OH-terminated bixbyite Y2O3(111) with a bridging OH density of 3.1 nm⁻², C atom (in C2H3O2; bonded to 2 O and C) of reacted acetic acid (split into C2H3O2 (on Y) and H (on O)), surface coverage 0.52 nm⁻² by r2SCAN ΔSCF on r2SCAN+rVV10 geometries (remark: its lab check passed, but had no case like this; other products may be lower; less sure, as electrons probably drifted into a level that the hole pulls down) → C 1s binding energy (referenced to the vacuum level of the adsorbate-free surface, calibrated to one measured line) 292.72 eV